Br6 Hf1 Ti1 (P-31m, #162), V_{Br} (q = 0) center, 24-atom supercell, referenced to the pure elements by MACE-MPA-0 (machine-learned potential) (remark: doubtful: it includes the strain energy of another functional's geometry) → E_f 3.13 eV
AlB2-type NbB2 (P6/mmm), Y substituting for Nb, 12.5% Y by WC → density of states N(E) averaged over approximately EF ± 0.4 eV 0.314 states/eV per atom
BaCaNi2Si2 (P4mm), K substituting for Ba, 1 in 4 by rev-vdW-DF2 (remark: doubtful: it includes the strain energy of another functional's geometry) → substitutional energy 1.18 eV
C3 N1 Y8 (R-3m, #166) by LDA → density of states N(E) averaged over approximately EF ± 0.4 eV 0.825 states/eV per atom
Ag1 Ga1 Se4 Zn2 (I-42m, #121) by HSE06 → theoretical largest energy gap near the Fermi level 1.846 eV, theoretical HOMO-LUMO gap 1.846 eV
(100)-oriented Co1 Ru1 Sc4 surface (I422, #97), 12.5 Å thin film by r2SCAN+rVV10 → theoretical Eg 0.00 eV
(110)-oriented As1 Co1 O4 surface (Imma, #74), 10.0 Å thin film by GGA-PBEsol → theoretical Eg 0.68 eV
Al1 Bi1 Mg2 O6 (R3, #146), V_{O} (q = 0) center (site 2 of 2), periodic cell with 40 atoms by HSE06 (remark: doubtful) → theoretical largest energy gap near the Fermi level 2.110 eV
Bi1 I6 In1 Na2 (R3, #146), As_{Bi} center, 1 in every 4 substituted by SCAN+rVV10 (remark: doubtful: it includes the strain energy of another functional's geometry) → substitutional energy 1.04 eV
antifluorite Be₂C by WC → Poisson's ratio (Hill) 0.091, polycrystalline P-wave velocity 14.43 km s⁻¹, shear sound speed (polycrystalline) 9.680 km s⁻¹, elastic Debye temperature θD 1663 K [observed: Poisson's ratio = 0.1]
Bi1 K4 Rb2 Sb1 (P-6m2, #187), Cs_{Rb} center (next to 3 Bi and 6 K), 1 in every 6 substituted by r²SCAN → theoretical largest energy gap near the Fermi level 0.335 eV, theoretical HOMO-LUMO gap 0.335 eV
(100)-oriented Hf5 N5 Ti1 surface (C2/m, #12), 4.7 Å thin film by HSE06 → density of states N(E) averaged over approximately EF ± 0.2 eV 0.410 states/eV per atom
O4 Sn3 (P2₁/c, #14), sheet, number of layers: 1 by LDA → ionization energy 5.49 eV
Ir1 Ni2 Pd1 Si2 (P4mm, #99), V_{Ni} (q = 0) center, periodic cell with 24 atoms by r²SCAN → average nearest-neighbor outward relaxation at the defect site -0.051 Å, maximum host-atom displacement 0.142 Å
As3 Sc4 Te1 (P6₃/mmc, #194) by r2SCAN+SOC → density of states N(E) averaged over approximately EF ± 0.4 eV 0.318 states/eV per atom
Br6 Na1 Rb2 Rh1, (10-10) film, film thickness ~13 Å, plane indexed on the ordered lattice, Tl replacing the outermost Rb atoms by HSE06 → electron affinity χ 3.92 eV
(10-10)-oriented Ag5 Se1 surface (P-62m, #189), 8.7 Å thin film by GGA-PBEsol (remark: doubtful) → WF 4.38 eV
(110)-oriented Al1 Ir1 Rh1 Zn1 surface (F-43m, #216), 10.5 Å thin film by HSE06 → density of states N(E) averaged over approximately EF ± 0.2 eV 0.235 states/eV per atom
K4Pd2Te3Se (Cm) by SCAN+rVV10 (remark: doubtful: it includes the strain energy of another functional's geometry) → mixing energy relative to K₂PdSe₂ and K₂PdTe₂ in the Cmc21 structure 9.994 meV atom⁻¹
C6 Nb1 Zr5 (C2/m, #12), V_{C} (q = 0) center (site 2 of 2), periodic cell with 36 atoms by r2SCAN+rVV10 → density of states N(E) averaged over approximately EF ± 0.4 eV 0.203 states/eV per atom
Ba2La2Si3Ge (Cm) by r²SCAN → density of states N(E) averaged over approximately EF ± 0.4 eV 0.650 states/eV per atom, mixing energy relative to BaLaSi₂ and BaLaGe₂ in the Cmcm structure 3.638 meV atom⁻¹
(100)-oriented Sb1 Sc1 Y1 surface (P4/nmm, #129), 6.4 Å thin film by GGA-PBEsol → WF 3.48 eV
(100)-oriented Ni2 Si1 Sr1 surface (Pmmn, #59), 6.0 Å thin film by LDA → theoretical Eg 0.00 eV
Hg2 S5 Zn3 (Cm, #8), Au_{Zn} center (site 3 of 3), 1 in every 9 substituted by mBJ → theoretical largest energy gap near the Fermi level 1.619 eV, theoretical HOMO-LUMO gap 0.000 eV
Ta2Co3Cu3 (Cm), (010) surface, 3.6 Å film by EAM (force field) → E_surf 2.10 J/m²
MgCdZn6O8 (P3m1), neutral Zn vacancy (site 1 of 2), 32-atom cell, from the pure elements by HSE06 (remark: doubtful: it includes the strain energy of another functional's geometry) → E_f 6.75 eV
(110)-oriented Hf4 N4 V1 surface (I4/m, #87), 4.9 Å thin film by r2SCAN+SOC → density of states N(E) averaged over approximately EF ± 0.2 eV 0.717 states/eV per atom
B4 Fe1 Mn3 (Pm, #6), Cr_{Fe} center, 1 in every 4 substituted by SevenNet-0 (machine-learned potential) → substitutional energy -0.51 eV
TaB2 (P-3m1), Ni substituting for Ta, 1 in 18 by r2SCAN+rVV10 → density of states N(E) averaged over approximately EF ± 0.4 eV 0.260 states/eV per atom
N3 Ta2 Ti2 (Fmmm, #69) by r²SCAN → cell parameter a 6.094 Å, unit-cell parameter b 6.085 Å, cell length c 8.516 Å, density 10.51 g/cm3, mean nearest-neighbor separation 2.126 Å, average distance from Ta to its 4 nearest neighbors 2.141 Å
Ga2 Sn1 Sr1 Zn1 (Imm2, #44) by PET-OMat-S (machine-learned potential) → formation energy from the elements -0.38 eV atom⁻¹
Ga3Al2N3P2 (R3m) by PET-MAD-S 1.6 (machine-learned potential) → formation energy from the elements -0.55 eV atom⁻¹